Simulation summary

crystal; case; method; remark; reaction threshold energy from thermochemistry at 0 K [eV]
gas-phase ion-pair formation e⁻ + Ru(CO)3(NCMe) → Ru(CO)3⁻ + MeCN⁺ + e⁻; NCMe: acetonitrile; r2SCAN-D4//ωB97X-D3(BJ); not checked against measurements; 11.21
the gas-phase dissociative electron attachment e⁻ + TiMeF2 → TiMeF + F⁻; -; r2SCAN-D4//ωB97X-D3(BJ); not checked against measurements; 3.24
gas-phase dissociative electron attachment e⁻ + TeH(OMe) → TeH + OCH3⁻; -; CCSD(T)//ωB97X-D3(BJ); not checked against measurements; 0.53
gas-phase dissociative ionization e⁻ + BMe2(OMe) → BMe2⁺ + OCH3 + 2 e⁻; -; r2SCAN-D4//ωB97X-D3(BJ); not checked against measurements; 11.58
electron-impact fragmentation of CF3OCF=CF2 gas into the cation CF2OCFCF2⁺ and the atomic anion F⁻; parent molecule: perfluoro(methyl vinyl ether); r2SCAN-D4//ωB97X-D3(BJ); not checked against measurements; 9.96
H-atom loss on electron ionization of gaseous ZnH2 (products: ZnH⁺ + H + 2 e⁻); -; ωB97M-V//ωB97X-D3(BJ); not checked against measurements; 11.20
gas-phase ion-pair formation e⁻ + BH(NEtMe) → B(NEtMe)⁺ + H⁻ + e⁻; -; CCSD(T)//ωB97X-D3(BJ); not checked against measurements; 10.33
gas-phase ion-pair formation e⁻ + SiF3(dmp) → SiF3⁻ + dmp⁺ (rearranged) + e⁻; dmp: 3-dimethylaminopropyl; ωB97M-V//ωB97X-D3(BJ); not checked against measurements; 6.89
the gas-phase ion-pair formation e⁻ + PH2(SMe) → PH(SMe)⁺ + H⁻ + e⁻; -; PBE0-D3(BJ)//ωB97X-D3(BJ); not checked against measurements; 10.13
gas-phase ion-pair formation e⁻ + Se(iPr)Cl → Se(iPr)⁺ + Cl⁻ + e⁻; -; ωB97M-V//ωB97X-D3(BJ); not checked against measurements; 7.65
the gas-phase dissociative ionization e⁻ + Et2S → CH3CH2SCH2CH2 + H⁺ + 2 e⁻; parent molecule: diethyl sulfide; B2GP-PLYP-D3(BJ)//ωB97X-D3(BJ); not checked against measurements; 17.74
Br-atom loss on electron ionization of gaseous WO2Br2 (products: WO2Br⁺ + Br + 2 e⁻); -; B2GP-PLYP-D3(BJ)//ωB97X-D3(BJ); not checked against measurements; 13.26